Computed values

Formula & Space group & Method & Result \\
\hline
monoclinic CH$_8$N$_3$O$_3$P & P2$_1$ & r²SCAN+rVV10 & elastic constant (C11) 14.8 GPa; elastic constant (C12) 13.1 GPa; elastic constant (C13) 12.8 GPa; elastic constant (C22) 30.6 GPa; elastic constant (C23) 23.5 GPa; elastic constant (C33) 58.3 GPa \\
monoclinic Sr$_2$Pd$_3$Sb$_2$ & C2/m & DFT-r2SCAN & quadrupole coupling size (Sb) 223 MHz; highest NQR line (Sb) 62.6 MHz \\